Relaxed structures from a DFT study of Mn on Al's site at the As core of the perfect 60° dislocation in AlAs (F-43m)

They can include metastable forms and reference structures, such as a clean host or a free molecule. Learned potentials proposed many of the starting structures, and made any amorphous part.

The defect in the dipole's cell (Al287As288Mn, charge -2, net moment 4 μB), relaxed in r2SCAN:
576
Lattice="18.933 -19.7561 -0.9002 22.6942 19.7561 0.4501 0 0 16.0645" pbc="T T T"
As 24.836 -0.43 -0.26
As 23.024 -3.703 -0.016
Al 18.324 -2.874 -0.028
Al 25.335 -2.863 -0.008
As 20.884 -6.993 0.147
Al 23.192 -6.167 0.12
As 16.085 -3.75 0.065
As 30.361 -3.425 0.143
As 20.678 -16.875 0.206
Al 23.061 -16.049 0.189
As 23.212 -13.572 0.228
Al 25.568 -12.76 0.244
As 25.621 -10.267 0.217
Al 20.942 -9.457 0.212
Al 27.965 -9.432 0.247
As 27.973 -6.913 0.178
Al 16.263 -6.192 0.217
Al 30.312 -5.984 0.232
Al 16.135 -16.061 0.269
As 16.291 -13.603 0.329
Al 18.596 -12.754 0.262
As 18.636 -10.294 0.263
Al 14.066 -9.495 0.39
As 14.006 -7.067 0.395
Al 11.627 -3.016 0.436
Al 32.908 -2.768 0.43
As 11.139 -0.644 0.4
As 11.78 -10.318 0.518
Al 9.463 -6.373 0.626
As 40.493 -0.442 0.596
Al 35.99 0.421 0.625
As 7.142 -7.06 0.735
As 9.448 -3.994 0.748
As 33.607 -0.383 0.661
As 36.52 2.846 0.788
Al 5.171 -2.839 0.878
Al 34.48 7.024 0.911
Al 1.227 0.445 1.045
Al 32.164 3.908 0.987
As 32.165 6.317 1.024
As 5.746 -0.426 1.067
Al 8.203 0.318 1.066
As 8.858 2.755 1.134
Al 29.844 10.286 1.115
As 29.93 3.041 1.198
Al 11.352 3.456 1.243
As 11.332 6.013 1.227
Al 27.574 7.099 1.192
As 13.673 9.458 1.238
As 27.537 9.519 1.209
As 25.328 6.181 1.311
Al 13.661 6.934 1.294
As 20.683 9.449 1.331
Al 16.021 10.273 1.304
Al 22.992 10.293 1.305
As 16.091 12.758 1.3
As 23.048 12.751 1.331
Al 18.45 13.566 1.345
Al 25.355 13.616 1.29
As 16.252 2.844 1.426
Al 25.473 3.729 1.393
As 18.413 6.154 1.369
Al 20.723 6.985 1.365
As 18.659 16.029 1.399
As 25.537 16.067 1.369
Al 21.035 16.883 1.411
As 14.427 -0.527 1.523
As 23.22 2.86 1.469
Al 18.56 3.686 1.458
Al 16.662 0.39 1.633
As 21.352 -0.438 1.711
As 28.28 -0.379 1.736
Al 23.616 0.42 1.702
As 19.516 -3.715 2.002
As 26.619 -3.656 2.04
Al 21.795 -2.876 1.962
As 24.399 -6.974 2.144
Al 19.703 -6.17 2.147
Al 14.917 -2.913 2.058
Al 28.965 -2.753 2.082
Al 19.562 -16.039 2.221
Al 22.06 -12.748 2.236
As 22.109 -10.276 2.222
Al 24.436 -9.451 2.215
As 17.422 -7.016 2.225
Al 26.726 -6.131 2.164
As 17.23 -16.904 2.261
As 19.73 -13.577 2.264
As 29.124 -10.32 2.271
Al 17.491 -9.466 2.276
As 31.481 -6.886 2.269
Al 15.189 -12.751 2.351
As 15.205 -10.311 2.383
Al 12.867 -6.27 2.424
Al 33.867 -6.145 2.402
As 12.745 -3.856 2.422
As 34.046 -3.671 2.439
Al 30.202 0.904 2.408
Al 10.633 -9.536 2.546
Al 36.479 -2.87 2.511
As 10.607 -7.136 2.608
As 37.078 -0.454 2.607
Al 39.43 0.418 2.61
Al 32.712 0.644 2.728
Al 6.056 -6.209 2.765
Al 8.455 -3.1 2.794
Al 35.506 3.763 2.821
As 6.137 -3.776 2.869
As 35.591 6.194 2.896
As 33.216 3.037 2.965
Al 31.021 7.11 3.044
As 9.023 -0.727 3.114
As 2.299 -0.407 3.052
Al 4.686 0.439 3.073
As 5.25 2.873 3.109
Al 7.687 3.627 3.133
As 30.998 9.519 3.101
Al 28.78 3.961 3.16
As 7.789 6.125 3.156
As 28.716 6.365 3.188
Al 10.163 6.904 3.217
Al 12.508 10.338 3.228
Al 26.414 10.324 3.238
As 12.663 2.728 3.284
As 14.884 6.129 3.324
Al 24.18 7.009 3.322
As 17.194 9.445 3.322
As 24.129 9.462 3.306
Al 19.525 10.27 3.339
As 26.443 12.761 3.284
Al 21.924 13.582 3.348
Al 13.127 0.258 3.423
As 26.628 2.887 3.388
Al 14.988 3.638 3.396
As 21.894 6.161 3.376
Al 17.215 6.966 3.365
As 19.593 12.738 3.353
As 22.131 16.041 3.412
Al 24.472 16.92 3.391
As 19.77 2.861 3.489
Al 22.052 3.702 3.465
As 17.89 -0.44 3.686
As 24.794 -0.431 3.747
Al 20.157 0.413 3.688
Al 27.043 0.444 3.692
As 23.018 -3.705 3.999
Al 18.331 -2.874 3.99
Al 25.326 -2.857 4.002
Al 23.188 -6.166 4.136
As 16.092 -3.748 4.086
As 20.671 -16.875 4.226
Al 23.049 -16.044 4.223
As 23.209 -13.57 4.247
As 25.622 -10.277 4.23
Al 20.941 -9.458 4.229
As 20.881 -6.994 4.163
As 27.975 -6.913 4.192
Al 16.268 -6.19 4.235
Al 30.313 -5.975 4.249
As 30.369 -3.411 4.155
Al 16.141 -16.058 4.284
As 16.293 -13.601 4.345
Al 18.596 -12.752 4.28
Al 25.57 -12.774 4.259
As 18.635 -10.293 4.28
Al 27.965 -9.435 4.263
Al 14.073 -9.491 4.407
As 14.014 -7.066 4.416
Al 11.626 -3.013 4.445
Al 32.933 -2.763 4.439
As 11.125 -0.633 4.386
As 11.787 -10.307 4.531
Al 9.464 -6.378 4.641
As 40.481 -0.437 4.625
Al 36.046 0.411 4.632
As 33.716 -0.409 4.66
As 7.142 -7.059 4.752
As 9.451 -3.996 4.766
As 36.535 2.844 4.801
Al 5.17 -2.841 4.902
Al 34.488 7.039 4.92
Al 32.157 3.962 4.987
As 32.17 6.362 5.029
As 5.74 -0.426 5.094
Al 8.182 0.338 5.099
Al 1.225 0.444 5.067
Al 29.846 10.285 5.133
As 8.855 2.759 5.153
As 29.872 3.243 5.172
As 11.331 6.01 5.245
Al 27.577 7.098 5.226
As 27.538 9.519 5.236
Al 30.324 0.862 5.27
Al 11.359 3.455 5.264
As 25.328 6.185 5.326
Al 13.661 6.932 5.312
As 20.684 9.447 5.347
As 13.673 9.456 5.254
Al 16.021 10.275 5.322
Al 22.992 10.291 5.321
As 23.049 12.75 5.348
As 16.088 12.761 5.321
Al 25.355 13.615 5.308
As 16.25 2.843 5.443
Al 25.473 3.734 5.379
As 18.413 6.152 5.385
Al 20.723 6.983 5.379
Al 18.448 13.568 5.364
As 18.655 16.033 5.421
As 25.536 16.067 5.386
Al 21.032 16.885 5.429
As 14.418 -0.528 5.538
As 23.222 2.862 5.485
Al 18.559 3.684 5.474
Al 16.658 0.389 5.647
As 21.357 -0.436 5.738
As 28.267 -0.339 5.735
Al 23.621 0.422 5.725
As 19.518 -3.714 6.022
As 26.62 -3.645 6.048
Al 21.797 -2.875 5.979
Al 14.914 -2.914 6.074
Al 28.955 -2.717 6.076
Al 19.559 -16.04 6.245
As 22.109 -10.275 6.239
Al 24.437 -9.449 6.227
As 17.424 -7.015 6.245
As 24.402 -6.971 6.156
Al 19.704 -6.17 6.165
Al 26.728 -6.123 6.176
As 17.225 -16.905 6.281
As 19.728 -13.577 6.281
Al 22.059 -12.747 6.258
As 29.124 -10.321 6.287
Al 17.491 -9.466 6.295
As 31.48 -6.885 6.283
Al 15.186 -12.752 6.366
As 15.206 -10.312 6.401
Al 12.864 -6.266 6.439
Al 33.863 -6.136 6.424
As 12.738 -3.849 6.438
As 34.03 -3.659 6.473
Al 36.465 -2.867 6.532
Al 10.634 -9.542 6.56
As 10.608 -7.142 6.62
Al 39.406 0.419 6.645
Al 32.541 0.674 6.556
As 37.04 -0.448 6.662
Al 6.055 -6.212 6.783
Al 8.45 -3.107 6.813
Al 35.489 3.763 6.818
As 6.133 -3.781 6.889
As 33.202 3.025 6.937
As 35.587 6.195 6.906
As 9.014 -0.734 7.115
As 2.296 -0.41 7.07
Al 4.682 0.435 7.108
As 5.249 2.869 7.131
Al 31.023 7.106 7.063
As 30.998 9.514 7.12
Al 7.687 3.621 7.167
Al 28.762 3.931 7.203
As 7.79 6.121 7.174
As 28.723 6.342 7.227
Al 10.163 6.903 7.237
Al 12.508 10.338 7.243
As 12.664 2.729 7.305
As 14.884 6.13 7.342
Al 24.178 7.007 7.338
As 17.195 9.445 7.338
As 24.128 9.46 7.323
Al 26.411 10.327 7.258
As 26.441 12.762 7.303
Al 13.128 0.258 7.445
As 26.598 2.917 7.41
Al 14.988 3.639 7.413
As 21.892 6.161 7.392
Al 17.215 6.965 7.381
Al 19.525 10.269 7.355
As 19.594 12.736 7.368
Al 21.925 13.58 7.365
As 22.131 16.038 7.427
Al 24.471 16.916 7.411
As 19.77 2.86 7.505
Al 22.052 3.703 7.478
As 17.881 -0.44 7.703
Al 20.15 0.412 7.705
Al 27.078 0.51 7.689
As 24.841 -0.418 7.767
As 23.026 -3.7 8.016
Al 18.327 -2.873 8.007
Al 25.335 -2.852 8.013
As 16.087 -3.747 8.105
As 20.676 -16.876 8.244
As 25.621 -10.269 8.242
Al 20.942 -9.456 8.245
As 20.885 -6.992 8.18
As 27.972 -6.912 8.204
Al 23.193 -6.164 8.151
As 30.346 -3.416 8.16
Al 16.125 -16.061 8.296
Al 23.06 -16.049 8.254
As 23.211 -13.572 8.264
Al 18.594 -12.754 8.297
Al 25.568 -12.763 8.272
As 18.636 -10.294 8.297
Al 27.964 -9.432 8.276
Al 16.264 -6.19 8.252
Al 30.307 -5.976 8.26
As 16.288 -13.604 8.361
Al 14.068 -9.493 8.423
As 14.008 -7.065 8.432
As 11.115 -0.628 8.39
As 11.782 -10.312 8.55
Al 11.616 -3.009 8.465
Al 32.879 -2.737 8.456
As 40.48 -0.442 8.638
As 33.471 -0.317 8.624
Al 35.902 0.436 8.638
Al 9.464 -6.388 8.652
As 7.141 -7.066 8.768
As 9.449 -4.011 8.777
As 36.507 2.849 8.808
Al 5.168 -2.844 8.927
Al 34.486 7.031 8.934
Al 32.186 3.927 8.979
As 32.17 6.332 9.043
As 5.743 -0.433 9.115
Al 8.203 0.31 9.131
Al 1.218 0.445 9.082
Al 29.845 10.282 9.15
As 8.861 2.747 9.175
As 29.916 3.139 9.168
Al 27.574 7.102 9.243
Al 11.354 3.455 9.286
As 11.332 6.012 9.263
As 25.325 6.19 9.348
Al 13.661 6.934 9.33
As 13.673 9.458 9.269
As 27.536 9.52 9.256
Al 16.021 10.276 9.338
Al 22.992 10.289 9.339
As 16.089 12.762 9.336
Al 25.354 13.611 9.329
Al 25.458 3.742 9.413
As 18.414 6.152 9.401
Al 20.723 6.983 9.397
As 20.684 9.446 9.364
As 23.047 12.747 9.364
Al 18.449 13.567 9.379
As 18.653 16.03 9.434
As 25.534 16.062 9.405
Al 21.029 16.881 9.443
As 16.252 2.845 9.459
As 23.215 2.861 9.505
Al 18.56 3.684 9.49
As 14.407 -0.521 9.564
As 21.361 -0.436 9.749
Al 16.649 0.39 9.665
Al 23.627 0.422 9.731
As 28.261 -0.363 9.758
As 19.518 -3.713 10.037
Al 21.798 -2.875 9.994
As 26.622 -3.647 10.066
Al 14.905 -2.909 10.091
Al 28.968 -2.754 10.11
Al 30.236 0.933 10.064
Al 24.439 -9.45 10.244
As 24.403 -6.971 10.173
Al 19.704 -6.169 10.18
Al 26.731 -6.127 10.192
As 17.215 -16.906 10.292
Al 19.554 -16.043 10.257
As 19.728 -13.579 10.297
Al 22.06 -12.747 10.272
As 22.11 -10.275 10.255
As 29.127 -10.309 10.3
Al 17.491 -9.464 10.31
As 17.423 -7.014 10.26
As 31.482 -6.876 10.295
Al 15.189 -12.748 10.383
As 15.205 -10.308 10.416
Al 33.864 -6.124 10.431
Al 12.859 -6.263 10.456
As 12.731 -3.846 10.455
As 34.029 -3.642 10.467
Al 36.464 -2.863 10.541
Al 10.632 -9.537 10.58
As 10.601 -7.136 10.644
As 36.999 -0.435 10.632
Al 39.384 0.419 10.64
Al 6.051 -6.22 10.8
Al 8.444 -3.116 10.821
Al 32.649 0.687 10.756
Al 35.512 3.774 10.842
As 6.126 -3.796 10.908
As 35.59 6.203 10.926
As 33.221 3.056 10.971
As 8.941 -0.77 11.147
As 2.287 -0.412 11.076
Al 4.68 0.419 11.135
Al 31.033 7.098 11.076
As 30.998 9.507 11.136
As 5.273 2.859 11.152
Al 7.72 3.64 11.2
Al 28.782 3.922 11.196
As 7.791 6.141 11.179
As 28.734 6.329 11.231
As 12.663 2.737 11.326
Al 10.165 6.917 11.252
As 24.125 9.458 11.342
Al 12.511 10.347 11.257
Al 26.411 10.316 11.281
As 26.438 12.75 11.322
As 26.612 2.909 11.423
Al 14.984 3.64 11.427
As 14.887 6.133 11.357
As 21.891 6.158 11.411
Al 17.215 6.966 11.396
Al 24.176 7.007 11.36
As 17.195 9.446 11.353
Al 19.525 10.269 11.371
As 19.593 12.736 11.384
Al 21.923 13.579 11.38
As 22.126 16.036 11.441
Al 24.465 16.918 11.424
Al 13.086 0.255 11.465
As 19.769 2.859 11.523
Al 22.05 3.7 11.501
As 17.883 -0.44 11.716
Al 20.153 0.411 11.72
Al 27.051 0.493 11.726
As 24.823 -0.43 11.784
As 23.024 -3.703 12.032
Al 18.325 -2.873 12.022
Al 25.335 -2.862 12.035
As 16.085 -3.746 12.117
As 20.884 -6.992 12.196
As 27.974 -6.911 12.223
Al 23.192 -6.166 12.168
As 30.36 -3.419 12.189
As 20.673 -16.878 12.255
Al 16.134 -16.059 12.316
Al 23.059 -16.05 12.252
As 23.213 -13.572 12.277
Al 18.596 -12.754 12.312
Al 25.574 -12.769 12.289
As 18.636 -10.293 12.312
As 25.623 -10.272 12.261
Al 20.943 -9.457 12.261
Al 27.966 -9.432 12.293
Al 16.262 -6.189 12.267
Al 30.313 -5.982 12.279
As 16.29 -13.602 12.378
Al 14.067 -9.492 12.439
As 14.007 -7.064 12.446
As 11.055 -0.627 12.386
Al 11.598 -2.993 12.474
Al 32.908 -2.76 12.478
As 11.781 -10.312 12.567
As 40.469 -0.437 12.64
Al 9.458 -6.371 12.679
As 33.599 -0.37 12.716
Al 35.98 0.427 12.673
As 7.14 -7.069 12.785
As 9.435 -3.993 12.81
As 36.52 2.85 12.833
Al 5.134 -2.852 12.936
Al 32.183 3.932 13.017
Al 34.486 7.032 12.956
As 5.712 -0.487 13.115
Al 1.219 0.441 13.091
Mn 8.132 0.447 13.144
As 32.169 6.335 13.066
As 8.931 2.858 13.192
As 29.914 3.13 13.184
Al 29.846 10.277 13.168
Al 11.361 3.518 13.295
As 11.356 6.058 13.277
Al 13.676 6.96 13.344
Al 27.589 7.07 13.267
As 13.682 9.477 13.284
As 27.543 9.495 13.272
As 16.091 12.774 13.346
Al 25.344 13.606 13.341
Al 25.473 3.737 13.435
As 18.41 6.151 13.417
As 25.33 6.184 13.365
Al 20.719 6.981 13.413
As 20.679 9.444 13.38
Al 16.027 10.288 13.351
Al 22.986 10.286 13.356
As 23.04 12.742 13.381
Al 18.451 13.574 13.392
As 18.654 16.038 13.445
As 25.513 16.048 13.419
As 16.246 2.843 13.475
As 23.225 2.859 13.522
Al 18.555 3.682 13.507
Al 21.031 16.885 13.457
As 14.402 -0.526 13.567
Al 16.643 0.388 13.675
As 21.363 -0.437 13.766
As 28.268 -0.366 13.778
Al 23.629 0.42 13.759
Al 21.797 -2.876 14.012
Al 30.271 0.903 14.031
As 19.517 -3.713 14.051
As 26.623 -3.65 14.086
Al 14.902 -2.911 14.104
Al 28.971 -2.758 14.134
As 24.403 -6.972 14.19
Al 19.703 -6.169 14.196
Al 26.731 -6.129 14.211
As 17.223 -16.905 14.311
Al 19.559 -16.042 14.27
As 19.73 -13.578 14.312
Al 22.062 -12.746 14.285
As 22.111 -10.275 14.27
As 29.127 -10.309 14.32
Al 17.491 -9.465 14.325
Al 24.44 -9.451 14.261
As 17.423 -7.015 14.274
As 31.483 -6.882 14.316
Al 15.19 -12.749 14.4
As 15.205 -10.309 14.432
Al 12.857 -6.262 14.469
Al 33.867 -6.136 14.451
As 12.726 -3.846 14.46
As 34.038 -3.66 14.493
Al 10.63 -9.542 14.597
Al 36.474 -2.868 14.561
As 10.602 -7.141 14.658
As 37.044 -0.447 14.668
Al 39.412 0.418 14.664
Al 6.061 -6.202 14.814
Al 32.666 0.679 14.769
As 6.147 -3.772 14.915
Al 8.457 -3.043 14.855
Al 35.51 3.772 14.865
As 35.59 6.201 14.945
As 33.22 3.052 15.001
As 2.286 -0.411 15.1
Al 4.683 0.42 15.099
As 5.273 2.86 15.149
Al 31.031 7.091 15.104
As 9.08 -0.691 15.151
Al 7.718 3.649 15.167
As 7.79 6.147 15.214
As 30.997 9.501 15.155
As 12.663 2.737 15.33
Al 28.808 3.864 15.272
As 28.745 6.285 15.258
Al 10.165 6.918 15.266
Al 12.511 10.344 15.276
Al 26.411 10.33 15.284
As 26.445 12.765 15.332
As 26.616 2.898 15.447
Al 14.984 3.64 15.447
As 14.887 6.134 15.373
As 21.891 6.16 15.424
Al 17.216 6.967 15.413
Al 24.176 7.007 15.375
As 17.195 9.447 15.368
As 24.128 9.46 15.355
Al 19.524 10.271 15.387
As 19.592 12.738 15.398
Al 21.922 13.581 15.396
Al 24.465 16.919 15.441
Al 13.118 0.261 15.481
As 19.769 2.86 15.536
Al 22.051 3.702 15.514
As 22.126 16.039 15.458
As 17.879 -0.441 15.727
Al 20.147 0.411 15.732
Al 27.074 0.485 15.764
